DFT results

trigonal Nb3VSn2C2 (space group P3m1, no. 156) / DFT-r2SCAN / unscreened plasma energy of free electrons 5.04 eV / least unscreened plasma energy over polarisations 3.56 eV / lowest plasmon 18.08 eV / plasmonic quality −ε1/ε2 at 633 nm 0.07 / sunlight absorbed by an opaque piece 41 % / daylight through a 10 nm film 30 %
trigonal SrYPd2Ga2 (space group P-3m1, no. 164) / DFT-r2SCAN / unscreened plasma energy of free electrons 5.02 eV / least unscreened plasma energy over polarisations 2.93 eV / lowest plasmon 12.09 eV / plasmonic quality −ε1/ε2 at 633 nm 0.77 / sunlight absorbed by an opaque piece 35 % / daylight through a 10 nm film 45 %
Sc6Ga5Al (space group Immm) / DFT-r2SCAN / unscreened plasma energy of free electrons 3.61 eV / least unscreened plasma energy over polarisations 3.47 eV / lowest plasmon 14.41 eV / plasmonic quality −ε1/ε2 at 633 nm 0.06 / sunlight absorbed by an opaque piece 42 % / daylight through a 10 nm film 18 %
monoclinic AuSnP2 (space group C2/m, no. 12) / DFT-r2SCAN / unscreened plasma energy of free electrons 5.90 eV / least unscreened plasma energy over polarisations 4.40 eV / lowest plasmon 15.75 eV / sunlight absorbed by an opaque piece 42 % / daylight through a 10 nm film 25 % / width of hyperbolic range 0.00 eV
Y2Pt6Ge (space group C2/m) / DFT-r2SCAN / unscreened plasma energy of free electrons 3.66 eV / least unscreened plasma energy over polarisations 3.38 eV / lowest plasmon 12.75 eV / plasmonic quality −ε1/ε2 at 633 nm 0.03 / sunlight absorbed by an opaque piece 42 % / daylight through a 10 nm film 21 %
rhombohedral La4ZrN4 (space group R-3m, no. 166) / r²SCAN+rVV10 / unscreened plasma energy of free electrons 3.54 eV / least unscreened plasma energy over polarisations 3.12 eV / lowest plasmon 12.42 eV / plasmonic quality −ε1/ε2 at 633 nm 0.25 / sunlight absorbed by an opaque piece 50 % / daylight through a 10 nm film 73 %
tetragonal CaAu2Ga6 (space group P4/mmm, no. 123) / DFT-r2SCAN / unscreened plasma energy of free electrons 7.45 eV / least unscreened plasma energy over polarisations 4.63 eV / lowest plasmon 13.09 eV / plasmonic quality −ε1/ε2 at 633 nm 0.98 / sunlight absorbed by an opaque piece 18 % / daylight through a 10 nm film 12 %
C15 PuNi2 / DFT-r2SCAN / unscreened plasma energy of free electrons 1.63 eV / lowest plasmon 13.76 eV / plasmonic quality −ε1/ε2 at 633 nm 0.19 / sunlight absorbed by an opaque piece 37 % / daylight through a 10 nm film 19 % / mean interband ε2 from 800 to 2500 nm 62
cubic Mg3Pd2Ga (space group Fd-3m, no. 227) / DFT-r2SCAN / unscreened plasma energy of free electrons 4.80 eV / lowest plasmon 11.53 eV / plasmonic quality −ε1/ε2 at 633 nm 0.46 / sunlight absorbed by an opaque piece 31 % / daylight through a 10 nm film 23 % / mean interband ε2 from 800 to 2500 nm 35
orthorhombic La5Y2In (space group Fmm2, no. 42) / DFT-r2SCAN / unscreened plasma energy of free electrons 1.94 eV / least unscreened plasma energy over polarisations 1.61 eV / lowest plasmon 10.96 eV / plasmonic quality −ε1/ε2 at 633 nm 0.44 / sunlight absorbed by an opaque piece 34 % / daylight through a 10 nm film 21 %
Ca2MgAg3Al4 (space group P-4m2) / DFT-r2SCAN / unscreened plasma energy of free electrons 6.17 eV / least unscreened plasma energy over polarisations 5.55 eV / lowest plasmon 11.97 eV / plasmonic quality −ε1/ε2 at 633 nm 1.1 / sunlight absorbed by an opaque piece 28 % / daylight through a 10 nm film 44 %
trigonal YScS (space group P3m1, no. 156) / DFT-r2SCAN / unscreened plasma energy of free electrons 1.78 eV / least unscreened plasma energy over polarisations 1.12 eV / lowest plasmon 12.35 eV / sunlight absorbed by an opaque piece 53 % / daylight through a 10 nm film 39 % / width of hyperbolic range 0.00 eV
BaLaPt2As2 (space group P-3m1) / DFT-r2SCAN / unscreened plasma energy of free electrons 3.47 eV / least unscreened plasma energy over polarisations 0.57 eV / lowest plasmon 5.88 eV / plasmonic quality −ε1/ε2 at 633 nm 0.02 / sunlight absorbed by an opaque piece 54 % / daylight through a 10 nm film 50 %
tetragonal MnNiPdAl (space group I-4m2, no. 119) / DFT-r2SCAN / unscreened plasma energy of free electrons 6.76 eV / least unscreened plasma energy over polarisations 6.06 eV / lowest plasmon 15.99 eV / plasmonic quality −ε1/ε2 at 633 nm 0.17 / sunlight absorbed by an opaque piece 38 % / daylight through a 10 nm film 35 %
orthorhombic La2PdTe (space group Cmcm, no. 63) / r²SCAN+rVV10 / unscreened plasma energy of free electrons 2.39 eV / least unscreened plasma energy over polarisations 1.55 eV / lowest plasmon 11.72 eV / sunlight absorbed by an opaque piece 54 % / daylight through a 10 nm film 45 % / width of hyperbolic range 0.00 eV
orthorhombic Y3Zn2Al9 (space group Immm, no. 71) / DFT-r2SCAN / unscreened plasma energy of free electrons 4.03 eV / least unscreened plasma energy over polarisations 3.69 eV / lowest plasmon 14.63 eV / plasmonic quality −ε1/ε2 at 633 nm 0.03 / sunlight absorbed by an opaque piece 36 % / daylight through a 10 nm film 15 %